Computed values

We ran rVV10 on AlGa3Ge4Se4 in Pm and found that its formation energy per atom is -0.40 eV per atom.
When Ni7Cu2 in P-31m is calculated with SevenNet-l3i5 (machine-learned potential), the formation energy per atom is 0.00 eV per atom.